Simulation summary

amorphous SiO2/HfO2 with an oxide layer of 75% Ti and 25% Ba was studied in r2SCAN (remark: a learned potential made the glass), where its threshold shift equals -0.493 V, its added thickness equals 2.57 Å and its energy per cation from its crystalline oxide equals -0.462 eV.

Within r2SCAN, an amorphous SiO₂/HfO₂ stack with an oxide layer whose cations are 50% tantalum and 50% thulium (remark: a learned potential made the glass) is found to have a threshold shift of -0.049 V, an added thickness of 2.92 Å and an energy per cation from its crystalline oxide of 0.094 eV.

a stack with Li oxide between amorphous SiO₂ and amorphous HfO₂ was studied in r2SCAN (remark: a learned potential made the glass), where its threshold shift equals -0.852 V, its added thickness equals 0.933 Å and its energy per cation from its crystalline oxide equals -0.666 eV.

an amorphous SiO₂/HfO₂ stack with an oxide layer whose cations are 50% barium and 50% europium was studied in r2SCAN (remark: a learned potential made the glass), where its threshold shift equals -0.929 V, its added thickness equals 2.97 Å and its energy per cation from its crystalline oxide equals -0.878 eV.